Computed values

a-SiO2 slab with 4.1 surface OH per nm², HfCl4 adsorbed on a full inhibitor layer of butanoic acid (bound by nPrCOOH + OH* → C4H7O2* + H2O; 3.4 per nm²), 1.45 nm² cell by transition-state theory on r2SCAN+rVV10 (remark: not checked against measurements; one patch of a glass that a learned potential made; the slab has a lower form; with estimated vibrations) → Arrhenius activation energy of molecular desorption (250 °C) 1.66 eV, log10 of the prefactor of molecular desorption in s⁻¹ (250 °C) 18.0, log10 of the rate constant of molecular desorption in s⁻¹ (150 °C) -1.8, log10 of the rate constant of molecular desorption in s⁻¹ (250 °C) 2.0, log10 of the rate constant of molecular desorption in s⁻¹ (350 °C) 4.6
gaseous HfCl3(NSi2H6), NSi2H6: disilylamido by PBE0-D3(BJ) → dipole moment 2.03 D, HOMO energy -8.37 eV, calculated HOMO-LUMO gap 6.73 eV, zero-point energy 157.3 kJ/mol, standard entropy at 298 K 482 J/(mol K), harmonic wavenumber of the strongest infrared band 924 cm-1
Cu adatom (single) on Cu(111), top layer Cu_3Pt in composition by transition-state theory on RPBE with r2SCAN+rVV10's prefactor (remark: not checked against measurements; the added element's arrangement is assumed; only a scale, as the barrier is under 3 kT) → rate per path of hopping in the easiest direction (400 °C) 1.7e+11 s⁻¹
bare (0001) face of ruthenium, reaction EtOH → OEt* + H* (by O-H scission; EtOH = ethanol), 1.01 nm² cell by RPBE//r2SCAN+rVV10 (remark: not checked against measurements) → reaction energy (from the separated reactants to the adsorbed products) -0.48 eV
transition state of the gas-phase ligand exchange Si(CH3)3(N(CH3)2) + SiH2Cl2 → SiCl(CH3)2(N(CH3)2) + SiH2ClCH3, singlet path by ωB97X-D3(BJ) → Si-C distance (forming bond) 1.92 Å, Si-C Mayer bond order (forming bond) 1.00
AlTiN2 [I41/amd], hydrogen trapped by the aluminum vacancy by r2SCAN+rVV10 on rescaled r2SCAN geometries (remark: not checked against measurements; the lone vacancy reconstructs, with one Ti atom moved from its own site to a site of Al) → log10 of the vacancies per host atom needed to trap half of the H (100 °C) -29.4, log10 of the vacancies per host atom needed to trap half of the H (400 °C) -16.4, log10 of the vacancies per host atom needed to trap half of the H (800 °C) -10.4
amorphous HfO2 with 6.7 OH per nm², reaction Hf(NEtMe)4 → HfC12H32N4(H)* (in which the surface's O-H bond parts, with what it took from the surface in brackets; Hf(NEtMe)4 = tetrakis(ethylmethylamido)hafnium) at a full inhibitor layer of acetylacetone (enol) (bound by Hacac + OH* → C5H7O2* + H2O; 3.3 per nm²), 1.19 nm² cell by HSE06-D3(BJ)//r2SCAN+rVV10 (remark: not checked against measurements; one patch of a glass that a learned potential made) → transition-state energy (relative to the separated reactants) 0.72 eV, shift of the transition-state energy by the inhibitor (inhibited less uninhibited surface, each at its best site) 2.48 eV
reaction CH2C(O)CC(CH)O* + O* → CH2C(O)CC(C)O* + OH* on the Mo(110) surface by RPBE//rev-vdW-DF2 → activation barrier from the separately adsorbed reactants 1.37 eV
CH3Br adsorbed on Si-terminated TaSi2(10-12) by detailed balance with unit sticking on r2SCAN+rVV10//rev-vdW-DF2 (remark: the same calculation in rev-vdW-DF2 missed its lab check on binding energies) → log10 of the desorption rate constant in s⁻¹ (200 °C) 10.7, log10 of the desorption rate constant in s⁻¹ (300 °C) 11.4, log10 of the desorption rate constant in s⁻¹ (400 °C) 11.8
amorphous Si3N4 with 4.3 NH2 and 4.3 NH per nm², reaction Mo(CO)6 → MoC6O6(NH2)* (in which the surface's Si-N bond parts, with what it took from the surface in brackets) at a full inhibitor layer of butylamine (bound by BuNH2 → C4H11N*; 1.7 per nm²), less one molecule per cell,, 1.16 nm² cell, gas at 10 Pa by transition-state theory on HSE06-D3(BJ)//r2SCAN+rVV10 (remark: not checked against measurements; its edge-sharing tetrahedra may be unusually reactive; one patch of a glass that a learned potential made; the slab has a lower form; with estimated vibrations) → log10 of the net rate per site in s⁻¹, ignoring competing reactions (150 °C) -9.2, log10 of the net rate per site in s⁻¹, ignoring competing reactions (250 °C) -7.8, log10 of the net rate per site in s⁻¹, ignoring competing reactions (350 °C) -7.0
(2×1)-reconstructed Si0.5Ge0.5(100) with each dimer atom capped by a single H, surface Si atom (bonded to H, Si and Ge, and to C of the adsorbate; 0.1 Å above the adsorbate-free surface's top heavy atom) beside reacted AlMe3 (split into C2H6Al (on Ge) and CH3 (on Si)), coverage 0.82 per nm² by r2SCAN on r2SCAN+rVV10 geometries (remark: one random arrangement of the alloy; other products may be lower) → Bader charge of Si (ground state) 1.33 e, Bader charge of Si (with the core hole, counting its charge) 0.30 e
gas-phase dissociative ionization e⁻ + pyrimidine → C4H3N2 (SMILES [c]1cncnc1) + H⁺ + 2 e⁻ by B2GP-PLYP-D3(BJ)//ωB97X-D3(BJ) (remark: this method's mean absolute error is over its lab check's limit) → thermochemical threshold energy at 0 K 18.43 eV
GaP [F-43m], Sb substituting for Ga at an intrinsic stacking fault (ISF) on (111), charge 0 by r2SCAN (VASP) → relaxation volume (far from the fault) 17.9 Å³
N in place of O at the 180° domain wall on (010) in polar orthorhombic (Pca21) HfO2, with the tetragonal pattern kept and the polar layers in register, charge -1, defect at (0.25, 0.75, 0.25) of the non-polar parent's cell, 3-fold O site, one defect per 53 Å² of wall, wall moving with oxygen staying in its cation tetrahedron by PBEsol on r2SCAN+rVV10 geometries (remark: not checked against measurements; uncorrected for its images' field, which can attract the wall) → highest overall climb for the wall to pass the defect (easier direction) 0.415 eV, highest overall climb for the wall to pass the defect (harder direction) 0.416 eV
the reaction CHCO* → CHC* + O* on Rh(211) by r2SCAN+rVV10//rev-vdW-DF2 (remark: the same calculation in rev-vdW-DF2 missed its lab check; the slab's lower magnetic state isn't used) → activation barrier from the adsorbed reactant 1.48 eV
near-interface Si dangling bond (back bonds: 2 N, 1 O) in Si2N2O on Si(001), 3.5 Å into the amorphous Si2N2O from interface 1, total charge 0, reaction: Si-H + H′2 → Si-H′ + HH′ by r2SCAN+rVV10 (remark: one path at one site in one model; not checked against measurements) → energy of the initial state relative to the neutral passivated site alone and H2 in the gas 0.70 eV, energy of the transition state relative to the neutral passivated site alone and H2 in the gas 2.62 eV, energy of the final state relative to the neutral passivated site alone and H2 in the gas 0.06 eV
adsorbate-free Pt (111) facet, Si atom (in C3H9Si; bonded to 3 C, and to Pt of the surface) of the adsorbed product of the step SiMe3(NMe2) → SiMe3* + NMe2*, coverage 0.94 per nm² by r2SCAN+rVV10 (remark: the program warned about the relaxation's electronic state; the product may have lower forms) → bond length Si-C 1.88 Å, bond length Si-Pt (to the surface) 2.34 Å, height above the adsorbate-free surface's top heavy atom 2.6 Å
gaseous GaMe(NH3), name: ammine(methyl)gallium by r2SCAN-D4//ωB97X-D3(BJ) (remark: not checked against measurements) → vertical ionization energy 6.87 eV, adiabatic ionization energy 6.50 eV
prereaction complex for MoOCl4(g) + SiF(OSiH3)3(g) → MoOCl3F(g) + SiCl(OSiH3)3(g), singlet; second reactant: a molecular model of a fluoride; surface modeled: silica by r2SCAN-D4//ωB97X-D3(BJ) (remark: not checked against measurements) → enthalpy at 298 K relative to the separated reactants -42.8 kJ/mol
elementary step CH3OH* → CH2OH* + H* on Si-terminated MoSi2(10-11) (hexagonal phase) by RPBE//rev-vdW-DF2 → activation barrier from the adsorbed reactant 1.58 eV, energy of the transition state relative to the gas-phase reactant 1.54 eV
(Zn, Si)-codoped w-Al0.75Sc0.25N with Zn on 4.17% and Si on 4.17% of cation sites, stress-free, one quasi-random Al32Sc12Si2Zn2N48 cell by r²SCAN → longitudinal sound speed along c at open circuit 9.20 km/s
Zr(O)H + H⁻ channel of DEA to gaseous Zr(O)H2 by ωB97M-V//ωB97X-D3(BJ) (remark: not checked against measurements) → thermochemical threshold energy at 0 K 2.28 eV
C at the Ir(111)/TiN(111) coincidence interface with Ti-terminated TiN, one solute atom per 1.02 nm², matched at 16:13 surface cells, rotated by 13.9°, TiN strained by 0.8% and 0.8% by RPBE (remark: the same calculation in r2SCAN missed its lab check; an idealized interface, with no sites tried inside the TiN; the conductor would break within itself first) → Rice-Wang change in the work of separation per solute atom (negative if embrittling) (solute on the Ir fracture surface) -0.19 eV
amorphous Ga2O3, O atom (neighbours Ga at 1.79 Å (which has 4 O), Ga at 1.91 Å (5 O), Ga at 2.19 Å (4 O); 2.47 Å from the defect) at an O vacancy holding one H (charge -1; as H on metal; the missing O was bonded to 3 Ga; nearest metals Ga at 1.7 Å, Ga at 1.9 Å, Ga at 2.2 Å, Ga at 2.7 Å and Ga at 3.2 Å) by r²SCAN (remark: not checked against measurements; a learned potential made the glass; metals trap two of the electrons, and in HSE06 such forms are almost never as stable as charge +1; without the cell's charged background, about 0.2 eV higher per unit of positive charge; with the core hole its sign may differ) → initial-state O 1s binding-energy shift (relative to its element's mean in the defect-free film) -0.55 eV, initial-state O 1s binding-energy shift (relative to the same atom without the defect) -1.12 eV